DFT results

Within HSE06, CaBe2N2 (I4/mcm) is found to have a net magnetic moment μ of 0.00 Bohr magnetons per atom. U2BN (R-3m) was studied in PBE, where its net magnetic moment μ equals 0.00 Bohr magnetons per atom. Within PBE, Ag2PdCl4 (Cmce) is found to have a net magnetic moment μ of 0.00 Bohr magnetons per atom. NaPdAs (P6_3/mmc) was studied in r2SCAN, where its net magnetic moment μ equals 0.00 Bohr magnetons per atom. MnV2O6 (P4_2/mnm) was studied in r2SCAN+U, where its net magnetic moment μ equals 0.56 Bohr magnetons per atom. LaWN3 (R3c) was studied in r2SCAN+rVV10, where its net magnetic moment μ equals 0.00 Bohr magnetons per atom. SrNi2O2 (I41/amd) was studied in r2SCAN, where its net magnetic moment μ equals 0.40 Bohr magnetons per atom. Sb2O(SO4)2 (C2) was studied in r2SCAN+rVV10, where its net magnetic moment μ equals 0.00 Bohr magnetons per atom. UMoC2 (Pnma) was studied in PBE, where its net magnetic moment μ equals 0.00 Bohr magnetons per atom. ordered Sr0.5Ca0.5Si2 (I-4m2) was studied in r2SCAN, where its net magnetic moment μ equals 0.00 Bohr magnetons per atom. TmPdPtSn (F-43m) was studied in PBE (remark: 4f moments left out), where its net magnetic moment μ equals 0.00 Bohr magnetons per atom. wolframite-type MnMoO4 (P2/c) was studied in PBE, where its net magnetic moment μ equals 0.00 Bohr magnetons per atom.